Calculated properties

Task: estimate the HSE06 result for Pb5Bi2Te8 (P-3m1).
Answer: calculated smallest valence-to-conduction band separation at the same k-point 0.95 eV and calculated band gap with SOC 0.00 eV

Task: estimate the HSE06 result for cuspidine-type Gd4Ga2O9.
Answer: calculated smallest valence-to-conduction band separation at the same k-point 5.22 eV, density ρ 6.95 g/cm³ and E_compound − E_competing phases 15 meV atom⁻¹